Calculated properties

[PET-OMat-S (machine-learned potential)] InAl3P2Bi2 (space group Amm2): Debye temperature from elastic constants = 250.8 K
[GGA-PBEsol] In3GaAlAs5 (space group Cm): Debye temperature from elastic constants = 274.2 K
[GGA-PBEsol] In2C3N6 (space group C2/m): Debye temperature from elastic constants = 393.4 K
[GGA-PBEsol] BaPtZn (space group P-6m2): Debye temperature from elastic constants = 173.5 K
[GGA-PBEsol] RbLiTe (space group P-6m2): Debye temperature from elastic constants = 186.4 K
[GGA-PBEsol] WMo2Cr (space group P4/mmm): Debye temperature from elastic constants = 433.9 K
[HSE] MgY2Sc (space group P4/mmm): Debye temperature from elastic constants = 288.6 K
[DFT-LDA] Sr2CaTe3 (space group P-3m1): Debye temperature from elastic constants = 228.3 K
[GFN1-xTB (tight binding)] ordered GaP0.4As0.6 (space group C2): Debye temperature from elastic constants = 312.0 K
[GGA-PBEsol] Ti2NbSn (space group Ama2): Debye temperature from elastic constants = 279.6 K
[PET-OMat-S (machine-learned potential)] Mg3ZnCd2Cl6 (space group C2/m): Debye temperature from elastic constants = 133.1 K
[PBE0] Cd2Zr3O8 (space group C2/m): Debye temperature from elastic constants = 352.6 K
[GGA-PBEsol] LuTaS4 (space group C2/c): Debye temperature from elastic constants = 294.3 K
[GGA-PBEsol] Sc2GeSnO6 (space group R3): Debye temperature from elastic constants = 459.5 K
[SOGGA] RbIrS2 (space group R-3m): Debye temperature from elastic constants = 307.3 K
[DFT-LDA] AgAlSiS4 (space group I-4): Debye temperature from elastic constants = 312.3 K